Calculations on an inhibitor layer of 1,2-ethanedithiol (bound by ethanedithiol + OH* → C2H5S2* + H2O) on a-Al2O3 slab with 7.2 surface OH per nm² (1.11 nm² cell) with ωB97M-V//r²SCAN+rVV10 (remark: r2SCAN+rVV10 missed its lab check on layers' densities and losses; one patch of a glass that a learned potential made; the full layer is unfavourable at 200 °C and 100 Pa; the slab has a lower form) yield an areal density at saturation (limit: no sites left, or further molecules bound more than 0.5 eV less strongly than the first) of 2.7 molecules per nm².
With rev-vdW-DF2//r²SCAN+rVV10, we obtain for an inhibitor layer of (dimethylamino)trimethylsilane (bound by SiMe3(NMe2) → SiC3H9* + C2H6N*, opening a bond of the surface) on amorphous Si3N4 with 4.3 F and 4.3 NH per nm² (1.16 nm² cell) (remark: r2SCAN+rVV10 missed its lab check on layers' densities and losses; another form might fill its gaps; one patch of a glass that a learned potential made; the slab has a lower form; this layer may not form) an areal density at saturation (limit: no sites left, or further molecules bound more than 0.6 eV less strongly than the first) of 0.9 molecules per nm².
With ωB97M-V//r²SCAN+rVV10, we obtain for an inhibitor layer of (dimethylamino)trimethylsilane (bound by SiMe3(NMe2) → SiC3H9* + C2H6N*, opening a bond of the surface) on F-terminated amorphous SiO2 (4.1 F nm⁻²) (1.45 nm² cell) (remark: r2SCAN+rVV10 missed its lab check on layers' densities and losses; one more molecule would fit; one patch of a glass that a learned potential made; sensitive to the site; the slab has a lower form; this layer may not form) an areal density at saturation (limit: no sites left, or further molecules bound more than 1.5 eV less strongly than the first) of 0.7 molecules per nm².
Calculations on an inhibitor layer of 3-hexyne (bound by hexyne → C6H9* + ½ H2) on bare (110) face of tungsten (1.48 nm² cell) with RPBE//r²SCAN+rVV10 (remark: r2SCAN+rVV10 missed its lab check on layers' densities and losses) yield an areal density at saturation (limit: no sites left, or further molecules bound more than 2.0 eV less strongly than the first) of 2.7 molecules per nm².